Calculated properties

Ti–N hydrolysis step in wet etching of surface-oxidized titanium nitride by aqueous acid (H3O⁺ on the TiF3-NHTi(OH)3 cluster), 1 M etchant, +3 explicit H2O, hydrolytic cleavage by ωB97M-V/SMD//B3LYP-D4 (remark: this method missed its lab check; the change with temperature is unreliable; the metal has fewer neighbors than in many solids, so may react far more easily than its film; the metal may hold too few waters; ωB97M-V's barriers on metals are below measured ones; forms with a further bridge, which can be much lower, were left out) => Gibbs free energy barrier at 80 °C (largest rise from the reactants or any preceding minimum) 40.5 kJ mol⁻¹, log10(k_Eyring/s⁻¹) per bond at 80 °C with 1 mol/L etchant 6.9, Gibbs free energy barrier at 160 °C (largest rise from the reactants or any preceding minimum) 41.1 kJ mol⁻¹, log10(k_Eyring/s⁻¹) per bond at 160 °C with 1 mol/L etchant 8.0
NH3-promoted hydrolytic Ge-H bond rupture in the GeH2(SiH3)-H cluster of SiGe in water, 3 extra explicit H2O, [etchant] = 1 M, direct route, no adduct by ωB97M-V/SMD//B3LYP-D4 (remark: this method missed its lab check; the change with temperature is unreliable; ωB97M-V's barriers for Ge and SiGe are far above those from measured etch rates) => Gibbs free energy barrier at 80 °C (largest rise from the reactants or any preceding minimum) 155.5 kJ mol⁻¹, log10(k_Eyring/s⁻¹) per bond at 80 °C with 1 mol/L etchant -10.1